Computed values

crystal  symmetry  case  theory  remark  result
Ga-Zn-O in the amorphous phase (Ga:Zn at. ratio 5:1)  -  Ga atom (bonded to 4 O at 1.82 to 1.88 Å), sample 4, generated by quenching, no defect introduced  LAK on r2SCAN geometries  such values missed their lab check; a learned potential made the glass  quadrupole interaction constant C_Q of the ⁷¹Ga nucleus 14.1 MHz
gaseous B(iPr)3  -  name: triisopropylborane  binary-encounter-Bethe (BEB) theory on G0W0 levels//ωB97X-D3(BJ)  not checked against measurements  Maxwellian EII rate coefficient at kT_e = 2 eV 5.4e-16 m³/s; Maxwellian EII rate coefficient at kT_e = 3 eV 5e-15 m³/s; Maxwellian EII rate coefficient at kT_e = 5 eV 3.6e-14 m³/s; Maxwellian EII rate coefficient at kT_e = 10 eV 2e-13 m³/s
GaAlAs2 (P-4m2) with Mg on 6.25% of the Al sites (6.8×10²⁰ cm⁻³)  -  ordered alloy, periodic array of neutral dopants, at the undoped r2SCAN lattice, site symmetry -42m  DFT (r2SCAN)  not checked against measurements  avg. NN bond length at the Mg atom 2.542 angstrom; deviation of the magnesium position from the ideal site 0.00 angstrom; mean bond distance between the atom to be replaced and its first neighbours in the perfect host crystal 2.454 angstrom
polar orthorhombic (Pca21) HfO₂ with Er on 6.25% of the cation sites and compensating vacancies on 1.56% of the O sites  -  biaxially strained (-2%) (001) film, single Hf₃₀Er₂O₆₃ SQS, coherent polarization reversal, O-crossing path through Pbcm (cation planes traversed)  HSE06 on r2SCAN+rVV10 geometries  not checked against measurements  switching barrier E_b 163.8 meV per formula unit
amorphous In-Ga-Zn-O (In:Ga:Zn = 5:1:3)  -  O atom (bonded to 3 In; 3.91 Å from the defect) at interstitial H (charge +1; as a hydroxyl; nearest metals Ga at 2.3 Å, In at 2.5 Å, Ga at 2.8 Å, In at 2.9 Å and Zn at 3.0 Å)  HSE06 on r2SCAN geometries  such values missed their lab check; a learned potential made the glass; includes a lasting rearrangement of the glass  nuclear quadrupole coupling constant C_Q of ¹⁷O 5.57 MHz
MoSe₂ 5-layer with stacking sequence AbA/BcB/CaC/BcB/AbA  -  site order: bottom to top, uppercase = anion  DFT-LDA  not checked against measurements  out-of-plane distance between the interfacial atomic planes of layers 1 and 2 from the bottom 3.038 angstrom; out-of-plane distance between the interfacial atomic planes of layers 2 and 3 from the bottom 3.046 angstrom; out-of-plane distance between the interfacial atomic planes of layers 3 and 4 from the bottom 3.046 angstrom; out-of-plane distance between the interfacial atomic planes of layers 4 and 5 from the bottom 3.038 angstrom
Ga-Zn-O in the amorphous phase (Ga:Zn at. ratio 1:2)  -  Ga atom (bonded to 4 O at 1.83 to 1.86 Å) (the highest in coupling of 3 such), sample 4, generated by quenching, no defect introduced  r2SCAN with semicore states  such values missed their lab check; a learned potential made the glass  quadrupole interaction constant C_Q of the ⁷¹Ga nucleus 20.0 MHz
amorphous-phase Zn₂SiO₄  -  reaction Si-O + HCl → Si-Cl + H-O of one molecule with one Si-O bond, one typical bond, r(Si–O) = 1.61 Å, CN(attacked Si) = 4 O, CN(leaving O) = 1 Si + 2 Zn, θ at O = 108°, 143° relative to the bond  PBE0-D3(BJ) on r2SCAN+rVV10 geometries  a learned potential made the glass  theoretical supercell bandgap at the Γ point prior to insertion of the molecule 4.85 eV
4H-SiC  P63mc  Pd on Si's site, 4H polytype, charge +1, spin 1/2, on the hexagonal site of Si, about C3v symmetry, nucleus: Si with 4 C at 1.86 to 1.88 Å, 1.86 Å from the atom with the most spin, mean of 3 alike  hybrid DFT (HSE06)  the isotropic part lacks core polarization  ²⁹Si Fermi contact term 18.5 MHz; b(²⁹Si) (A∥ = a + 2b) -0.17 MHz
(101)-oriented alpha-cristobalite SiO₂ with a silanol number of 4.9 OH/nm2 (all single silanols)  -  reaction O-AlMe(OiPr)* + N2H4 → O-Al(OiPr)(NHNH2)* + CH4 (co-reactant's ligand exchange; following O-H* + AlMe2(OiPr) → O-AlMe(OiPr)* + CH4; the grafted Al is bonded to one O and one OH of the surface), simulation cell of area 1.63 nm²  transition-state theory on rev-vdW-DF2//r2SCAN+rVV10  r2SCAN+rVV10 missed its lab check on barriers  common logarithm of the rate coefficient in s⁻¹ for reaction from the adsorbed state at T = 300 °C 1.1; common logarithm of the rate coefficient in s⁻¹ for reaction from the adsorbed state at T = 400 °C 2.8
bare AlN(112̄0)  -  neutral As atom on N's site, simulation cell of area 1.07 nm²  r2SCAN+rVV10  -  change in the cell's outward dipole (with As in the top atomic layer, from the slab with As in the fifth atomic layer) -0.16 e Å; change in the cell's outward dipole (with As in the second atomic layer, from the slab with As in the fifth atomic layer) 0.03 e Å; change in the cell's outward dipole (with As in the third atomic layer, from the slab with As in the fifth atomic layer) -0.06 e Å; change in the cell's outward dipole (with As in the fourth atomic layer, from the slab with As in the fifth atomic layer) 0.01 e Å
Si₀.₅Ge₀.₅(100) with coadsorbed OH (on every dimer Si) and H (on every dimer Ge) in an alternating-side pattern along the row  -  etch step (*Ge)2(*GeH)Si(OH) + HF(g) + HF(g) → (*Ge)(*GeH)SiF(OH) + *GeH + HF(g) (HF breaking the Si-Ge back bond, with a second HF as the proton's relay), fourfold-coordinated Si, initially 1.66 Å from O and 2.39/2.39/2.46 Å from its Ge neighbors, 2.39 Å bond dissociates, 1.22 nm² simulation cell  r2SCAN+rVV10  this method missed its lab check on barriers; one random arrangement of the alloy  activation barrier relative to the adsorbed reactants 1.43 eV; transition-state energy relative to the separated reactants 0.00 eV; reverse barrier from the adsorbed products 1.11 eV
intermediate in the gas-phase protonolysis reaction Ta(OH)₂I₃ + H₂O → Ta(OH)₃I₂ + HI  -  2S + 1 = 1, sole reacting bonds: old H-O, new Ta-O  ωB97M-V//ωB97X-D3(BJ)  not checked against measurements  enthalpy at 298 K with respect to the infinitely separated reactants -20.7 kJ/mol
the aqueous cleavage of the B-N bond of B(NH2)2-NHB(NH2)2 (a cluster model of boron nitride) by HF2⁻  -  3 further explicit waters, etchant at 1 mol/L, associative path  r2SCAN-D4/SMD//B3LYP-D4  this method missed its lab check  ΔG_RC relative to isolated reactants (T = 25 °C) 22.2 kJ/mol; G(TS1) − G(separated reactants) for B–F formation at 25 °C 52.7 kJ/mol; ΔG(INT1, adduct) at 25 °C relative to separated reactants -3.0 kJ/mol; Gibbs energy ΔG of the 2nd intermediate (addition complex) relative to the infinitely separated reactants at 25 °C 42.4 kJ/mol; Gibbs free energy of the third intermediate (adduct) relative to the separated reactants at 25 °C 23.5 kJ/mol; relative Gibbs energy of TS4 (B-N bond breaking, 25 °C, separated reactants set to zero) 39.5 kJ/mol
amorphous InGaZnO₄ slab bearing 6.9 OH per square nanometer of surface  -  band of the antisymmetric C-H stretch of CH3 bonded to Al (2 modes per cell) at the reacting site after the step O-H* + O-AlMe2* → (O)2AlMe* + CH4 (earlier: AlMe3 monomer binds at O-H and loses Me as CH4), simulation cell of 1.2 nm²  DFT (PBEsol)  such values missed their lab check in r2SCAN+rVV10; one small patch, and a learned potential made the glass; another conformer than in r2SCAN+rVV10; the product may have lower forms  harmonic freq. (intensity-weighted avg.) 3033 cm⁻¹
reaction Co(CO)₄* → Co(CO)₃* + CO* on the Co/Si termination of CoSi(100) precovered by H at 12.8 per nm²  -  A = 1.17 nm²  r2SCAN+rVV10//rev-vdW-DF2  the same calculation in rev-vdW-DF2 missed its lab check on clean surfaces' barriers; the slab's lower magnetic state isn't used; further bonds break past the saddle  energy of the activated complex relative to the reactant in the gas phase -1.09 eV
bare monoclinic HfO2(-111)  -  reaction Ta(NMe2)5 → Ta(NMe2)4* + NMe2* (dissociative adsorption), 1.31 nm² cell  ωB97M-V//r2SCAN+rVV10  r2SCAN+rVV10 missed its lab check on barriers; a higher saddle may lie on the way; a lower path may exist  activation barrier relative to the adsorbed state 1.50 eV; transition-state energy relative to the separated reactants -1.01 eV; reverse barrier 1.35 eV; overall energy barrier (largest rise from any state to a later one) 1.50 eV
GaN  -  B_Ga-Mg_Ga, charge 0, spin 1/2, about C1 symmetry, nucleus: Ga with 4 N at 1.92 to 1.94 Å, 1.94 Å from the atom with the most spin  hybrid DFT (HSE06)  the isotropic part lacks core polarization  gallium-69 hyperfine parameter along the principal axis of weakest coupling -88.8 MHz; intermediate-magnitude principal value of the ⁶⁹Ga hyperfine tensor -96.7 MHz; ⁶⁹Ga principal hyperfine coupling constant (largest in magnitude) -100 MHz
O vacancy plus added NH near the interface between amorphous SiO₂ and the amorphous InGaZnO₄ beneath it  -  5.6 Å from interface 1 on the amorphous SiO₂ side  HISS  one site in one model; a lower state of another sort isn't counted; not checked against measurements  E_B vs. free NH radical, positive if bound, constant charge +2 1.30 eV; binding energy with respect to a gas-phase NH radical (positive when bound) for E_F at the valence band edge of amorphous InGaZnO₄ 1.30 eV; binding energy of NH relative to the free radical (Fermi energy at the centre of the band gap of amorphous InGaZnO₄, positive if favourable) 2.02 eV; E_bind relative to a free NH radical (Fermi energy at the CBM of amorphous InGaZnO₄, positive for exothermic binding) 5.37 eV
acidic Ti–N hydrolysis of TiF₃-NHTi(OH)₃ (oxidized Ti nitride surface cluster) with H₃O⁺(aq)  -  hydrolytic pathway, 1 M etchant, 3 added explicit waters  r2SCAN-D4/SMD//B3LYP-D4  this method missed its lab check; includes the metal's uptake of water; the metal may hold too few waters; forms with a further bridge, which can be much lower, were left out  ΔG_RC relative to isolated reactants (T = 25 °C) -77.6 kJ/mol; transition-state Gibbs energy measured from the separated reactants, for breaking of the Ti-N bond and transfer of H, 25 °C -46.6 kJ/mol; product-complex free energy at 25 °C, referenced to the free reactants -143.7 kJ/mol
reaction SiH3CH3* → SiH2CH3* + H* on Si-terminated tetragonal MoSi2(112) precovered with 3.6 (Cp) per nm²  -  A = 1.65 nm²  harmonic transition-state theory on r2SCAN+rVV10//rev-vdW-DF2  the same calculation in rev-vdW-DF2 missed its lab check on clean surfaces' barriers; the layer rearranges into a higher form than its reference, and a lower one may exist; the search may have missed a lower arrangement of the layer  log10 k_fwd (s⁻¹) at 200 °C 0.6; log10 k_fwd (s⁻¹) at 300 °C 2.5; log10 k_fwd (s⁻¹) at 400 °C 3.8; 300 °C reverse rate constant per site at unit coverages, log10(k/s⁻¹) 1.9; log10 of the probability of reaction per impinging gas molecule at 300 °C, provided the layer does not block it -10.3
isolated Sb adatom at the B-type step (triangular microfacet) on Cu(111)  -  -  transition-state theory on RPBE with r2SCAN+rVV10's prefactor  the same calculation in r2SCAN+rVV10 missed its lab check on barriers; the prefactor is assumed, and may be tenfold off; only a scale, as the barrier is under 3 kT  push-out rate per path for descending the step at 25 °C 7.7e+11 s⁻¹; push-out rate per path for descending the step at 100 °C 8.9e+11 s⁻¹; push-out rate per path for descending the step at 250 °C 1.1e+12 s⁻¹; push-out rate per path for descending the step at 400 °C 1.2e+12 s⁻¹
WSi2  I4/mmm  dissolved Sc, rich limits set by the pure elements or spontaneous vacancies, ignoring other compounds  optB86b-vdW on r2SCAN geometries  the same calculation in r2SCAN missed its lab check; may not be converged with the cell's size; this route is in doubt  equilibrium activation energy for diffusion by the W vacancy mechanism, relative to its most stable site (W-rich limit) 9.31 eV; Q (V_W mechanism, equilibrium, Si-rich, from the most stable site) 8.31 eV
hydroxylated β-Ga₂O₃(010) with 5.8 terminal and 5.8 bridging OH/nm²  -  reaction O-GaMe2* + H2O2 → O-GaMe(OMe)* + H2O (oxidant's insertion; following O-H* + GaMe3 → O-GaMe2* + CH4; the grafted Ga is bonded to one O and one OH of the surface), surface supercell of 1.37 nm²  transition-state theory on rev-vdW-DF2//r2SCAN+rVV10  not checked against measurements  log10 r (r in s⁻¹ per free site), from the gas phase at 1 Torr and 100 °C 1.0; log10 r (r in s⁻¹ per free site), from the gas phase at 1 Torr and 200 °C 0.9; log10 r (r in s⁻¹ per free site), from the gas phase at 1 Torr and 300 °C 0.9; log10 r (r in s⁻¹ per free site), from the gas phase at 1 Torr and 400 °C 0.9; log10 of the rate coefficient in s⁻¹ for crossing the barrier out of the adsorbed state at 100 °C 2.0; log10 of the rate coefficient in s⁻¹ for crossing the barrier out of the adsorbed state at 200 °C 4.3